DFT results

According to PET-MAD-S 1.6 (machine-learned potential), the rubidium potassium titanium chloride RbKTiCl$_{6}$ [#216] has a bulk modulus of 15 GPa.